DFT results

LAK on r2SCAN geometries predicts that a Ga atom (bonded to 5 O; 3.61 Å from the defect) at interstitial H (charge -1; as a hydroxyl; nearest metals Ga at 2.5 Å, Zn at 2.5 Å, Ga at 2.6 Å, Ga at 2.7 Å and Ga at 2.9 Å) in amorphous Ga-Zn mixed oxide with a molar Ga-to-Zn ratio of 5:1 (remark: such values missed their lab check; a learned potential made the glass; metals trap two of the electrons) has a C_Q(⁷¹Ga) of 17.8 MHz.
DFT (PBEsol) predicts that the band of the Si-O stretch of O bonded to Ge and Si (mixed with the Ge-O stretch of O bonded to Ge and Si; one mode per cell) at the reacting site after the step Ge-O-H* + HfCl4 → Ge-O-HfCl3* + HCl (earlier: GeCl4 binds at O-H and loses Cl as HCl, then H2O replaces the grafted group's Cl with OH, releasing HCl (three times)) on low-cristobalite SiO2(101) (single-silanol coverage: 4.9 nm⁻²) (1.6 nm² cell) (remark: such values missed their lab check in r2SCAN+rVV10; the product may have lower forms) has a harmonic normal-mode frequency of 995 cm-1.
DFT-LDA predicts that monoclinic (P21/c) Hf0.5Zr0.5O2 with Mg on 3.12% of the cation sites, compensating vacancies on 1.56% of the O sites and uncompensated vacancies on 1.56% of the O sites (stress-free, one quasi-random Zr16Hf15MgO62 cell) (remark: not checked against measurements) has an energy above the polar orthorhombic phase (Pca2_1) of -35.2 meV per formula unit.
PBEsol on HSE06 geometries predicts that Ge substituting for La (Ge_{La}) in hexagonal La2O3 (P-3m1) (charge -2, spin 1/2, about C1 symmetry, nucleus: Ge with 2 O at 1.94 to 1.98 Å and 1 La at 3.25 Å, part of the defect and with the most spin) (remark: this charge is never the stable one; the isotropic part lacks core polarization) has an isotropic ⁷³Ge hyperfine constant of 28.9 MHz and a ⁷³Ge anisotropic hf coupling A_aniso (A∥ = A_iso + 2A_aniso) of -22.7 MHz.
LAK on r2SCAN geometries predicts that a Zn atom (bonded to 4 O; 2.37 Å from the defect) at interstitial H (charge -1; as a hydroxyl; nearest metals Zn at 2.4 Å, In at 2.6 Å, Ga at 2.6 Å, In at 2.7 Å and In at 2.9 Å) in amorphous InGaZnO_x (In/Ga/Zn molar ratio 3/1/1) (remark: such values missed their lab check; a learned potential made the glass; metals trap two of the electrons, and in HSE06 such forms are almost never as stable as charge +1; includes a lasting rearrangement of the glass) has a ⁶⁷Zn C_Q of 33.1 MHz.
LAK on r2SCAN geometries gives a Ga atom (neighbours O at 1.78, 1.83 and 1.90 Å; nearest metal Ga at 3.19 Å; 1.88 Å from the defect) at an O vacancy (charge +1; the missing O was bonded to 3 Ga; nearest metals Ga at 1.9 Å, Ga at 2.0 Å, Ga at 2.4 Å, Ga at 2.9 Å and In at 3.7 Å) in amorphous In-Ga mixed oxide with a molar In-to-Ga ratio of 1:5 (remark: a learned potential made the glass; this form is never the stable one in HSE06) a l = 0 component of the spin population in the atom's PAW augmentation sphere of 0.032 electrons, an on-site p spin magnetisation within the PAW radius of 0.050 electrons and a d-projected spin population within the atomic PAW sphere of 0.013 electrons.
rev-vdW-DF2 gives CHC adsorbed at 15.3 Si nm⁻² precoverage on the Ni-terminated δ-Ni2Si(100) surface (axes b<a<c) (1.05 nm² cell) (remark: this method missed its lab check on clean surfaces) a formation energy relative to CH4(g) and H2(g) of 2.91 eV and a weakening of adsorption relative to the clean surface (positive if weaker) of -0.33 eV.
DFT-LDA predicts that polar o-Hf0.25Zr0.75O2 with 6.25% of the cations replaced by Y and 1.56% of the O sites left vacant as compensation (stress-free, one quasi-random Zr23Hf7Y2O63 cell) has a unit-cell dimension a of 5.215 angstrom, a unit-cell edge b of 5.022 angstrom and a cell length c of 5.051 angstrom.
r2SCAN-D4//ωB97X-D3(BJ) predicts that the reactant complex of the gas-phase ligand exchange Cu(P(CH3)3)(acac) + AlCl3 → Cu(P(CH3)3)Cl + Al(acac)Cl2 (singlet; acac: acetylacetonate) (remark: not checked against measurements) has a relative enthalpy ΔH at 298 K (isolated reactants taken as zero) of -203.0 kJ mol⁻¹.
r2SCAN on r2SCAN+rVV10 geometries gives the adsorbed product of the step O-H* + O-AlCl2* → (O)2AlCl* + HCl (earlier: AlCl3 monomer binds at O-H and loses Cl as HCl) on a-InGaZnO4 with OH coverage of 6.9 nm⁻² (coverage 0.86 per nm²) (remark: one small patch, and a learned potential made the glass; the surface is metastable, as it has a lower form; the product may have lower forms) a ΔE_vac relative to the adsorbate-free surface of 0.99 eV.
RPBE//rev-vdW-DF2 predicts that the decomposition of surface-bound HCHO to surface-bound HCO and H on Ru(0001) with 2.9 coadsorbed CH2CHCH2 per nm² (1.02 nm² cell) (remark: not checked against measurements; an adsorbed state may be short-lived) has a reaction energy with each species adsorbed separately of -0.24 eV.
harmonic transition-state theory on optB88-vdW//rev-vdW-DF2 predicts that the reaction Ir(MeCp)(chd)* → Ir(cyclo[C(CH2)CHCHCHCH])(chd)* + H* on Ir(211) precovered with 7.7 CO per nm² (1.82 nm² cell, chd: 1,3-cyclohexadiene) (remark: the same calculation in rev-vdW-DF2 missed its lab check on clean surfaces' barriers; any barrier to entering the layer is left out; may be too fast, as any rise to the separated fragments isn't counted) has a common logarithm of the reaction probability per surface collision from the gas phase at 300 °C, layer blocking not included of -0.1.
DD-RSH-CAM gives B on Te's site in rhombohedral Bi2Te3 (R-3m) (on the 6c site with 3 Bi + 2 Te neighbours at a mean 3.36 Å) (remark: a charge may not be stable; a further charge may be stable; this method missed its lab check) a highest thermodynamically stable charge state of 5 e.
LC-ωPBE-D3(BJ)/SMD//B3LYP-D4 gives Ge–Sn bond oxidation in GeF3-SnH3 (GeSn model cluster) by aqueous HO2⁻ (3 further explicit waters, etchant at 1 mol/L, an alternative to the lowest path found, multistep oxidation) (remark: this method missed its lab check; rough, as a constrained structure stands in for a saddle) a Gibbs free energy barrier at 25 °C (largest rise from the reactants or any preceding minimum) of 105.7 kJ mol⁻¹.
r2SCAN meta-GGA gives a Ga atom (neighbours O at 1.85, 1.86, 2.04 and 2.12 Å; H at 1.67 Å; nearest metal Ga at 3.10 Å; 1.67 Å from the defect) at an O vacancy holding two H (charge +2; as one H on metal and a hydroxyl; the missing O was bonded to 2 In and 2 Ga; nearest metals Ga at 2.0 Å, In at 2.3 Å, Ga at 2.3 Å, In at 3.0 Å and In at 3.3 Å) in amorphous In-Ga mixed oxide with a molar In-to-Ga ratio of 1:1 (remark: such values missed their lab check; a learned potential made the glass; the sign means little, as η is near 1) a C_Q(⁷¹Ga) of 25.9 MHz and an electric field gradient asymmetry parameter of 0.94.
DD-r2SCAN gives Cl substituting for O (Cl_{O}) in monoclinic O2Zr (P2_1/c) (on the O site with 3 Zr neighbours at a mean 2.09 Å, net spin 1 μB at charge 0 and 0 μB at charge -1) a generalized coordinate change ΔQ, charge states 0/-1 of 1.38 amu^½ Å and a max. atomic displacement, 0/-1 of 0.13 angstrom.
DFT (PBEsol) gives the band of the in-plane vibration of H bonded to three Mo (the lower in wavenumber of 2 such; one mode per cell) at the reacting site before the step C5H5* + H* → CpH (earlier: CpH dissociates at a bond to H) on Mo(110) with no preadsorbed species (1.1 nm² cell) (remark: not checked against measurements) an IR band intensity per simulation cell (electric field along the surface normal) of 0.2 km/mol.
r2SCAN-D4/SMD//B3LYP-D4 with 12 explicit outer waters predicts that the exchange equilibrium [WO2(C2O4)(OH)2]^2- + C2H2O4 <=> [WO2(C2HO4)(C2O4)(OH)]^2- + H2O in aqueous medium (ligand, in any protonation state: oxalate) (remark: not checked against measurements, and ωB97M-V/SMD's mean absolute error on binding constants is 2.5 log units) has a logarithmic equilibrium constant log K at 25 °C of -1.2.
DD-r2SCAN predicts that N on B's site in h-BN (P63/mmc) (net spin 1 μB at charge +1 and 0 μB at charge 0) (remark: such values missed their lab check) has a vertical emission energy for radiative electron capture at charge state +1 of 3.18 eV, a vertical defect-to-conduction-band transition energy, initial charge 0 of 5.24 eV, a vertical luminescence energy for valence-band hole capture, initial defect charge 0 of 1.50 eV and a vertical optical ionization energy, hole to the valence band, initial charge state +1 of 3.56 eV.
LAK on r2SCAN geometries gives a Zn atom (bonded to 4 O; 3.69 Å from the defect) at an O vacancy holding two H (charge +2; as one H on metal and a hydroxyl; the missing O was bonded to 4 In; nearest metals In at 2.2 Å, In at 2.2 Å, In at 2.5 Å, Zn at 3.0 Å and In at 3.1 Å) in amorphous InGaZnO_x (In/Ga/Zn molar ratio 2/1/3) (remark: such values missed their lab check; a learned potential made the glass; includes a lasting rearrangement of the glass) a ⁶⁷Zn C_Q of 27.0 MHz.
r2SCAN+rVV10 predicts that interstitial Au in 1T-HfS2 (P-3m1) has a minimum Au–S interatomic distance in charge state +3 of 2.44 angstrom, a minimum Au–S interatomic distance in charge state +2 of 2.52 angstrom and a minimum Au–S interatomic distance in charge state +1 of 2.61 angstrom.
ωB97M-V//r2SCAN+rVV10 gives the ligand transfer F* + HI → I* + HF, which hands I to a top La atom (originally bonded to 9 F) on LaF3(0001) (1.33 nm² cell) (remark: r2SCAN+rVV10 missed its lab check on barriers; a higher saddle may lie on the way; a lower path may exist; a more strongly bound state lies off this path; other bonds change too; the saddle may be that of another motion) an E_a,overall (largest rise from any state to a later one, incl. desorption) of 0.49 eV.
r2SCAN meta-GGA predicts that a near-interface Ge dangling-bond defect backed by one Ge and two Si at SiO2 on relaxed Si0.75Ge0.25(001) (1.4 Å into the Si0.75Ge0.25 from interface 1, total charge 0, reaction: Ge• + H2O → Ge-OH + H) (remark: one path at one site in one model; the released atom ends up bonded, not free; more than one step, with one saddle converged; not checked against measurements) has an E_a,fwd of 1.64 eV.
ωB97M-V/SMD//B3LYP-D4 predicts that the aqueous cleavage of the Si-O bond of SiF3-OSi(OH)3 (a cluster model of SiO2) by F⁻ (no further explicit waters, etchant at 1 mol/L, associative path) (remark: this method missed its lab check; no saddle was found, so a constrained structure stands in for it; with so few waters the separated reactants lie too high, so the etchant seems too reactive) has an electronic energy of TS2 (Si-O bond cleavage) relative to the separated reactants of -0.6 kJ mol⁻¹.
r2SCAN+rVV10 on rescaled rev-vdW-DF2 geometries gives a layer of atomic F on the Mo/Si-terminated tetragonal MoSi2(110) surface (9.3 F atoms/nm²) (remark: the same calculation in rev-vdW-DF2 missed its lab check on pure metals; metastable, as a structure with a displaced host atom lies lower) an average adsorption energy per F atom relative to HF(g) − ½ H2(g), negative if exothermic of -0.90 eV.
BEEF-vdW on rescaled rev-vdW-DF2 geometries predicts that a single W-for-Si substitution 2.8 Å deep in the Si/Ti-terminated C54-TiSi2(131) slab (axes a < b < c) (remark: the same calculation in rev-vdW-DF2 missed its lab check on pure metals) has an E_f(W_Si) with respect to solid W and Si of 1.57 eV and an E_segr from a like site at 4.6 Å depth to this site (negative if exothermic) of -0.45 eV.
ωB97X-D3(BJ) predicts that the gas-phase reaction Sb(N(CH3)2)3 + Cl → Sb(CH3NCH2)(N(CH3)2)2 + HCl has a reacting C-H bond length in reactant 1 of 1.11 angstrom, a C-H Mayer BO (reacting bond, reactant 1) of 0.95, a Hirshfeld charge q_Sb in reactant 1 of 0.45 e and a Hirshfeld charge of the reaction-site C atom in the first reactant of -0.08 e.
RPBE predicts that an isolated Cr adatom on Rh(100) (remark: the same calculation in r2SCAN+rVV10 missed its lab check on metal adatoms; functionals disagree on its spin) has an E_ads (vs. isolated atom, negative = bound) of -3.173 eV.
DD-RSH-CAM predicts that Cd substituting for Zr (Cd_{Zr}) in ordered Hf0.5Zr0.5O2 (Cmmm) (remark: this charge state isn't settled) has a minimum Cd–O interatomic distance in charge state -2 of 2.22 angstrom and a Cd off-site displacement, q = -2 of 0.00 angstrom.
HSE06 hybrid DFT predicts that Ge_Hf defect near the interface between amorphous HfO2 and the amorphous SiO2 beneath it (0.1 Å into the amorphous HfO2 from interface 2, at a site bonded to 7 O) (remark: one site in one model; includes a wider rearrangement of the stack; not converged with the cell's size; this method missed its lab check; includes rebonding) has an offset ΔQ of the potential energy minima in the configuration coordinate diagram, 0/-2 of 24.0 amu^½ Å.
optB88-vdW//rev-vdW-DF2 predicts that the reaction SiFN(CH3)2* → SiN(CH3)2* + F* on Si/Ti-terminated Ti5Si3(0001) (remark: not checked against measurements; the program warned about an electronic state) has a reaction energy with each species adsorbed separately of -0.68 eV.
rev-vdW-DF2 with HSE06 band edges predicts that Br on Sb's site in zinc-blende InSb (F-43m) (with the pure elements as reservoirs) (remark: an unsure finite-size correction; not checked against measurements) has a formation energy with the Fermi level at midgap of -0.27 eV and a preferred defect charge q with the electron chemical potential at mid-gap of 2 e.